Simulation summary

Sc2O2S in P63/mmc, neutral S monovacancy (VS), in the sulfur-rich limit / DFT-r2SCAN / unrelaxed formation energy: 4.44 eV / change of net moment: 0.0 μB
Mg5TeSe4 in I-4m2, (001) surface, ending in half a plane of Mg over Se, Mg, Se, Mg, Se, Mg and Se and, on the other side, ending in half a plane of Mg over Te / r2SCAN+rVV10 / mean surface energy: 0.84 J/m² / filled surface states above valence top: 0.20 eV / mean tensile surface stress averaged over directions: -0.4 N/m
yttrium iridium boride YIr2B2 in Fddd, (0 0 1) face, YB2 termination above 2 Ir and, on the other side, 2 Ir termination above YB2 / DFT-r2SCAN / mean surface energy: 2.16 J/m² / mean tensile surface stress averaged over directions: 3.0 N/m
Ra(AsF6)2 in P1 / r2SCAN+rVV10 / exfoliation energy: 9.0 meV/Å² / exfoliation energy: 14 meV/atom / layer ionisation energy: 11.26 eV / layer electron affinity: 4.67 eV
barium phosphide Ba5P4 in Cmce, (1 0 0) face, P termination above 2 Ba, from the bulk band edges / DFT-HSE06 / ionization energy: 4.33 eV
lanthanum tungsten oxide La6WO12 in R-3, Cl substituting for O (ClO), frac. coords [0.04, 0.86, 0.89], Wyckoff symbol 18f / r2SCAN with HSE06 band edges / emission width at 300 K (hole capture at charge 0): 0.66 eV
claudetite II (As2O3) in P21/c, (0 0 1) face, AsO termination above AsO and O / r2SCAN+rVV10 / theoretical gap at face: 3.63 eV
HoErGeBr2 in P3m1 / r2SCAN+rVV10 / layer strain when freed: 0.0 % / layer spacing in the crystal: 9.74 Å / shortest contact between layers: 3.92 Å
BaZn2Si2O7 in Cmcm, (110) surface, ending in 2 O over Si, from the bulk band edges / DFT-HSE06 / electron affinity: 2.71 eV
Si5O(PO4)6 in R-3, Cu in an interstitial position (Cu_i) / r2SCAN with HSE06 band edges / transition level above valence band (+2/+1): 0.90 eV / transition level below conduction band (+2/+1): 6.95 eV / transition level above valence band (+1/-1): 5.22 eV / transition level below conduction band (+1/-1): 2.62 eV
tetradymite-type Bi2Te2Se, N substituting for Se (NSe) / DFT-HSE06 / transition level above valence band (0/-1): 0.00 eV / transition level below conduction band (0/-1): 0.71 eV
MgHg2CdTe4 in I-42m, Al on Mg's site, in the growth that favours it most / r2SCAN+rVV10 with HSE06 band edges / formation energy with Fermi level in mid gap: -0.11 eV
LaPrMgPb in F-43m, neutral Mg vacancy, Mg-rich / DFT-r2SCAN / formation energy: 0.27 eV
(1 1 1) double perovskite Ba2CaIrO6 surface, half a plane of Ca termination above Ba / DFT-r2SCAN / theoretical gap at face: 0.53 eV
rutile SnO2, N-Ga pair (NO–GaSn) / DFT-HSE06 (remark: Ga_Sn–N_O(+4) may not be converged; N_O(+5) can rearrange into a lower defect; N_O(+5) may not be converged; the host may rearrange around N_O(+5)) / binding energy (positive if they attract) (Fermi level at the valence band's top): 3.81 eV
Pr5Si2O8(SeO3)3F in P-1, O monovacancy (VO), 2i site at (0.35, 0.69, 0.32) / r2SCAN with HSE06 band edges (remark: further charges may be stable; 4f levels left out) / transition level above valence band (+2/0): 3.54 eV / transition level below conduction band (+2/0): 2.04 eV
cadmium zinc selenide CdZnSe2 in Pmn21, Se monovacancy (VSe), crystallographic site 2a located at 0, 0.1, 0.61 / r2SCAN+rVV10 with HSE06 band edges / zero phonon line (hole capture at charge +1): 0.98 eV / relaxation energy (hole capture at charge +1): 1.14 eV / mean phonon energy (hole capture at charge +1): 8 meV / lower bound on the Huang Rhys factor (hole capture at charge +1): 144.0 / classical barrier to nonradiative capture (hole capture at charge +1): 0.01 eV
C20H14O2 in P-1, S on O's site / r2SCAN+rVV10 with HSE06 band edges / unpaired electrons (charge +1): 1 / unpaired electrons (charge 0): 0.00
wurtzite GaN in P63mc, Al on Ga's site next to Ca on Ga's site / DFT-r2SCAN / transition level above valence band (0/-1): 0.15 eV
dolomite CaMg(CO3)2, Pm substituting for Ca (PmCa) / DFT-HSE06 (remark: 4f levels left out) / transition level above valence band (-2/-3): 6.86 eV / transition level below conduction band (-2/-3): 0.35 eV
Ga4SnO8 in C2/m, (001) surface, ending in O over Ga / DFT-r2SCAN / outer atoms move out from slab middle (O): -0.09 Å
MnNi4 intermetallic in I4/m, (1 0 1) face, half a plane of Mn termination above Ni / DFT-r2SCAN / outer atoms move out from slab middle (Mn): 0.00 Å
Cu2O in Pn-3m, H migration by the interstitial mechanism, cuprite, charge +1 / DFT-r2SCAN / migration barrier (in all three dimensions): 0.25 eV
strontium oxide SrO2 in C2/c, N substituting for O (NO) / r2SCAN with HSE06 band edges / transition level above valence band (+1/0): 1.40 eV / transition level below conduction band (+1/0): 3.78 eV / transition level above valence band (0/-1): 3.11 eV / transition level below conduction band (0/-1): 2.07 eV
ZrGeO4 in I41/a, interstitial H / r2SCAN with HSE06 band edges / transition level above valence band (+1/-1): 4.38 eV / transition level below conduction band (+1/-1): 1.40 eV
ZrSi2O6 in C2/c, Cl substituting for O (ClO), frac. coords [0.14, 0.26, 0.21], Wyckoff symbol 8f / r2SCAN with HSE06 band edges (remark: further charges may be stable) / zero phonon line (hole capture at charge 0): 4.64 eV / relaxation energy (hole capture at charge 0): 1.10 eV / mean phonon energy (hole capture at charge 0): 80 meV / lower bound on the Huang Rhys factor (hole capture at charge 0): 13.8 / classical barrier to nonradiative capture (hole capture at charge 0): 2.83 eV / emission peak if radiative (hole capture at charge 0): 3.53 eV
copper tungsten selenide Cu2WSe4 in I-42m / r2SCAN+rVV10 / layer electron affinity: 3.96 eV / layer thickness between outermost nuclei: 2.81 Å / layer strain when freed: 0.0 % / layer spacing in the crystal: 5.40 Å / shortest contact between layers: 3.78 Å
MgSiAsP in I212121, Fe substituting for Mg (FeMg) / r2SCAN with HSE06 band edges / unpaired electrons (charge +1): 5 / unpaired electrons (charge 0): 4 / unpaired electrons (charge -1): 3
Ba4MgAu intermetallic in P-1, neutral Mg monovacancy (VMg), in the magnesium-rich limit / DFT-r2SCAN / formation energy: 0.42 eV
Sr2Fe3O3Se2 in Pbam, (110) surface, ending in half a plane of Fe over Se, from the bulk band edges / DFT-r2SCAN / ionization energy: 4.23 eV
Pt, diffusion of Pt-site Au via Pt vacancies / DFT-r2SCAN / migration barrier (in all three dimensions): 1.16 eV / top of the highest hop in which the guest moves: 0.70 eV / activation energy of diffusion: 1.74 eV / vacancy formation energy: 0.58 eV / solute-vacancy binding energy (positive if they attract): 0.00 eV; vs experiment: Pt (Fm-3m): activation energy of diffusion = 2.6118 eV (for Au)
ZrSiO4 in I41/amd / DFT-r2SCAN / formation energy: -3.42 eV per atom; vs experiment: formation enthalpy = -2033.4 kJ/mol (zircon)